| Compound | Symmetry | System | Theory | Remark | Result |
|---|---|---|---|---|---|
| V2MoFe | No. 225 | substitutional manganese impurity at the iron site (Mn(Fe)), substituted fraction x = 1/8 | r2SCAN meta-GGA | - | a 5.905 Å; avg. dopant–NN distance (8 neighbors) 2.549 Å; ΔV/V (per-atom volumes) 0.105 % |
| Hf3Cu4Si4 | No. 71 | - | DFT (PBEsol) | - | electronic density of states near the Fermi level (within about 0.4 eV) 0.388 states/eV per atom |
| K2MgSnTe4 (100) | No. 121 | film thickness 4.3 Å | HSE06 hybrid DFT | - | conduction band minimum below the vacuum level 3.49 eV |
| NbSe2Br2 | No. 12 | two-dimensional structure, 1L | r2SCAN+D3(BJ)-ATM | - | conduction band minimum below the vacuum level 4.12 eV |
| ScPdGa | No. 187 | neutral scandium antisite on the gallium site (Sc(Ga)), 36-atom simulation cell, with respect to the elemental phases | r2SCAN meta-GGA | doubtful | E_form 1.11 eV |
| Cd2HgZn3S6 | No. 156 | - | r2SCAN meta-GGA | - | a 3.969 Å; c lattice constant 19.75 Å |
| TiNb3 | Fm-3m | - | DFT (PBEsol) | - | electronic density of states near the Fermi level (within about 0.4 eV) 1.614 states/eV per atom |
| carlfriesite (CaTe3O8) | - | substitutional phosphorus impurity at the oxygen site (P(O)) (site 2 of 4), substituted fraction x = 1/16 | sX-LDA | - | theoretical largest Eg near the Fermi energy 1.327 eV; theoretical occupied-unoccupied gap 1.327 eV; M_tot per cell 1 Bohr magnetons; largest single-site spin moment (m_max) 0.379 Bohr magnetons |
| Ca2IrInN | No. 123 | substitutional manganese impurity at the iridium site (Mn(Ir)), substituted fraction x = 1/6 | PBEsol+DMFT | - | long-time d-shell moment in the paramagnet (maximum over sites) 3.750 Bohr magnetons; max. d-shell μ_inst 3.933 Bohr magnetons |
| Ag6Al | I4/mmm | - | PET-MAD-S 1.6 (machine-learned potential) | - | enthalpy of formation -0.01 eV per atom |
| Au2Ag8In (001) | No. 12 | film thickness 18.7 Å | PET-OMat-S (machine-learned potential) | - | surface energy 0.95 J m⁻² |
| CoCrP2 (001) | No. 11 | film thickness 11.6 Å | HSE06 hybrid DFT | doubtful: it includes the strain energy of another functional's geometry | surface energy 2.21 J m⁻² |
| VSnS4 | No. 12 | - | HSE06+D3(BJ) | doubtful: the cells may be in different spin or electronic states, so their differences needn't come from the stated change | largest single-site spin moment (m_max) 1.204 Bohr magnetons |
| Ti2SnN | P63/mmc | (11-20) surface, 7.8 Å film | r2SCAN+SOC | - | electronic density of states near the Fermi level (within about 0.2 eV) 0.553 states/eV per atom |
| rocksaline MgMoN2 | - | substitutional chromium impurity at the magnesium site (Cr(Mg)), substituted fraction x = 1/8 | HSE06 hybrid DFT | doubtful: the run may have ended in a false, metastable or unconverged electronic or spin state | theoretical largest Eg near the Fermi energy 0.617 eV; theoretical occupied-unoccupied gap 0.617 eV |
| Au2Ag2In | No. 160 | neutral gold antisite on the silver site (Au(Ag)) (next to 9 Ag and 3 Au), 35-atom simulation cell, with respect to the elemental phases | DFT (PBEsol) | - | E_form -0.08 eV |
| IrPd2Te6 | No. 162 | neutral tellurium vacancy (V(Te)), 27-atom simulation cell, with respect to the elemental phases | DFT (PBEsol) | - | E_form 2.12 eV |
| NaPrO2 | I41/amd | - | DFT (PBEsol) | - | largest single-site spin moment (m_max) 1.879 Bohr magnetons |
| ordered Hf0.6Ti0.4Se2 | No. 12 | two-dimensional structure, 2 monolayers | HSE06+D3 | - | cleavage energy Ecl 0.27 J m⁻² |
| ilmenite-type magnesium metasilicate | - | substitutional carbon impurity at the oxygen site (C(O)), substituted fraction x = 1/42 | DFT (PBEsol) | doubtful: the cell isn't fully relaxed | M_tot per cell 2 Bohr magnetons; largest single-site spin moment (m_max) 0.918 Bohr magnetons |
| TiAl3Cu12 | Fmm2 | - | DFT (PBEsol) | - | electronic density of states near the Fermi level (within about 0.4 eV) 0.312 states/eV per atom; enthalpy of mixing ΔH_mix from the Pmmn end members TiCu3 and AlCu3 8.210 meV per atom |
| Sr2Au3Ga6 | No. 157 | neutral gold vacancy (V(Au)), 33-atom supercell | HISS | - | electronic density of states near the Fermi level (within about 0.4 eV) 0.333 states/eV per atom |
| Pt5PdGe2Si | No. 8 | neutral platinum vacancy (V(Pt)) (site 1 of 3), 27-atom simulation cell, with respect to the elemental phases | HSE06 hybrid DFT | doubtful: it includes the strain energy of another functional's geometry | E_form 0.80 eV |
| Ruddlesden-Popper barium orthostannate | - | substitutional bromine impurity at the oxygen site (Br(O)) (next to 1 Sn), substituted fraction x = 1/20 | r2SCAN meta-GGA | - | substitution energy 3.78 eV |